Compound, Space group, System, Theory, Ionisation energy [eV]
monoclinic Cd2MgSeTe2(010) surface, Cm, film thickness 9.0 Å, LAK, 5.92